extra Ag atom in amorphous sp²-bonded BN, εF = Eg/2, referenced to the VBM by DD-PBE0 on r2SCAN geometries (remark: not checked against measurements; the glass is a bond-switching model; the cell was lower at charge 0, which isn't counted) → equilibrium charge state 1 e
cubic AlAs (aluminum arsenide) (space group F-43m, #216), substitutional Zn on the Al site at the Al-core 90° Shockley partial, Burgers vector 1/6⟨112⟩, line along ⟨110⟩, glide plane (111), core structure: glide set, with the double-period reconstruction, one defect per 16.1 Å of line by HSE06 on r2SCAN geometries (remark: not checked against measurements) → thermodynamically stable defect charge state at the core, midgap Fermi level 1 e, ground-state charge of the defect in bulk material away from the dislocation, EF at the middle of the band gap -1 e, 0/-1 charge-state transition energy in the bulk crystal, away from the dislocation, referenced to the bulk valence band edge 0.12 eV
an extra Ni atom in amorphous Ga2O3, Fermi level at mid-gap by DFT-r2SCAN (remark: not checked against measurements; a learned potential made the glass) → equilibrium charge state 2 e
hexagonal AlN (aluminum nitride) (space group P63mc, #186), interstitial Na atom at an edge-type threading dislocation (a-type), Burgers vector 1/3⟨11-20⟩, line along [0001], glide plane (1-100), core structure: 4 ring, one defect per 10.0 Å of line by HSE06 on r2SCAN geometries (remark: not checked against measurements) → thermodynamically stable defect charge state at the core, midgap Fermi level 1 e, ground-state charge of the defect in bulk material away from the dislocation, EF at the middle of the band gap 1 e, charge transition level ε(+1/-1) at the dislocation core, relative to the bulk VBM 2.87 eV, charge transition level ε(-1/-2) at the dislocation core, relative to the bulk VBM 3.54 eV, +1/-1 charge-state transition energy in the bulk crystal, away from the dislocation, referenced to the bulk valence band edge 5.30 eV